DFT results

hydroxylated α-cristobalite SiO<sub>2</sub>(101) (4.9 single silanols/nm²), bis(ethylcyclopentadienyl)ruthenium adsorbed on a full inhibitor layer of (dimethylamino)trimethylsilane (bound by SiMe3(NMe2) + H* → SiC3H9* + C2H7N; 2.5 per nm²), less one molecule per cell,, 1.63 nm² cell / optB88-vdW//r2SCAN+rVV10 (remark: not checked against measurements) / molecular adsorption energy (negative if bound) -1.12 eV
InGaZnO<sub>4</sub> (space group P2/m), N<sub>O</sub>-Li<sub>Zn</sub> pair, with its cations ordered, in its lowest form at each charge / HSE06 hybrid DFT (remark: its two charges lie on unlike sites or axes; not checked against measurements) / transition level above valence band (+3/-1) 1.31 eV / pressure coefficient of the transition level's height above the valence band (+3/-1) -23 meV/GPa / pressure coefficient of the transition level's depth below the conduction band (+3/-1) 47 meV/GPa